Task: estimate the r2SCAN+rVV10 result for Si2Cl6 on p(2×2)-O/Ru(0001), 0.25 ML O in hcp hollows (molecular adsorption, coverage 0.99 nm⁻²) (remark: not checked against measurements; at best metastable, as a reacted form is lower in r2SCAN+rVV10).
Answer: E_ads (negative for stable adsorption) -1.96 eV